First-principles data

At the LAK on r²SCAN geometries level, an H atom (of a hydroxyl; nearest O at 0.972 and 2.34 Å; its O has In at 2.20 Å (which has 4 O), In at 2.25 Å (5 O), In at 2.34 Å (6 O)) at interstitial H (charge +1; as a hydroxyl; nearest metals In at 2.5 Å, In at 2.6 Å, In at 2.7 Å, Zn at 2.9 Å and Ga at 3.2 Å) in amorphous InGaZnO4 with a low mass density of 4.75 g cm⁻³ (remark: such values missed their lab check, which had only other elements; a learned potential made the glass) shows an electric quadrupole coupling constant C_Q of the ²H nucleus of 0.283 MHz and a quadrupolar asymmetry parameter ηQ of 0.02.